Simulation summary

Crystal  Case  Theory  Minimum nonbonded F(ads)···Si(surf) distance [Å]  Largest change in S-F bond length on adsorption [Å]
SF6 on the siloxane-terminated α-quartz SiO2(0001) surface  adsorbed without dissociation, 0.70/nm²  r²SCAN+rVV10  3.28  -0.003